With PBE+D3(BJ), we obtain for HfZrS2Se2 in P3m1, No. 156 (2:2 superlattice) an isotropic shear modulus μ (Hill approximation) of 27.23 GPa, an E_Hill of 65.98 GPa, a single-crystal elastic constant C11 of 129.0 GPa, a single-crystal elastic constant C12 of 25.52 GPa, a single-crystal elastic constant C13 of 9.03 GPa and a single-crystal elastic constant C33 of 45.69 GPa.
With PET-OMat-S (machine-learned potential), we obtain for Cu3Se2 in P4mm, No. 99 an isotropic shear modulus μ (Hill approximation) of 18.29 GPa, an E_Hill of 50.62 GPa, a single-crystal elastic constant C11 of 112.1 GPa, a single-crystal elastic constant C12 of 46.98 GPa, a single-crystal elastic constant C13 of 56.25 GPa and a single-crystal elastic constant C33 of 111.0 GPa.
Calculations on Cd4AsPCl2 in Pm, No. 6 (1:1 superlattice) with PET-MAD-S 1.6 (machine-learned potential) yield an isotropic shear modulus μ (Hill approximation) of 8.62 GPa and an E_Hill of 23.76 GPa.
Calculations on zincblende aluminium phosphide with DFT-PBE yield an isotropic shear modulus μ (Hill approximation) of 47.12 GPa, an E_Hill of 118.8 GPa, a single-crystal elastic constant C11 of 125.7 GPa, a single-crystal elastic constant C12 of 61.27 GPa, a single-crystal elastic constant C44 of 60.82 GPa and a VRH Poisson's ratio of 0.261.
Calculations on Co2Ni2SiGe3 in Pm, No. 6 (1:1 superlattice) with MACE-MPA-0 (machine-learned potential) yield an isotropic shear modulus μ (Hill approximation) of 67.23 GPa, an E_Hill of 175.8 GPa, a maximum zone-centre vibrational frequency of the computational cell of 329.3 1/cm, a VRH Poisson's ratio of 0.307, a v_L (polycrystal) of 5.619 km/s and an aggregate shear-wave velocity V_S of 2.962 km/s.
With PET-OMat-S (machine-learned potential), we obtain for In2GaAsPSb in Pm (1 + 1 superlattice) an isotropic shear modulus μ (Hill approximation) of 23.03 GPa and an E_Hill of 59.43 GPa.
With Stillinger-Weber (force field), we obtain for Zn4TeSSe2 in P3m1, No. 156 (1:1 superlattice) an isotropic shear modulus μ (Hill approximation) of 36.13 GPa, an E_Hill of 95.35 GPa, a single-crystal elastic constant C11 of 151.7 GPa, a single-crystal elastic constant C12 of 73.28 GPa, a single-crystal elastic constant C13 of 55.54 GPa and a single-crystal elastic constant C33 of 128.0 GPa.
With EAM (force field), we obtain for PtAg2Au2 in P2/c, No. 13 (2:2 superlattice) an isotropic shear modulus μ (Hill approximation) of 35.97 GPa, an E_Hill of 99.93 GPa, a VRH Poisson's ratio of 0.389, a v_L (polycrystal) of 3.477 km/s, an aggregate shear-wave velocity V_S of 1.482 km/s and an elastic Debye temperature θ_D of 196.6 K.